Calculated properties

r²SCAN predicts that a Zn atom (bonded to 4 O; 3.35 Å from the defect) at an O vacancy holding one H (charge +1; as H on metal; the missing O was bonded to 2 In and 1 Zn; nearest metals Zn at 2.1 Å, In at 2.1 Å, In at 2.1 Å, Ga at 3.0 Å and Zn at 3.5 Å) in InGaZnO4 (amorphous, quench rate = 3 K/ps) (remark: such values missed their lab check; a learned potential made the glass) has a quadrupole coupling C_Q of ⁶⁷Zn of -22.9 MHz and a field-gradient asymmetry η of 0.79.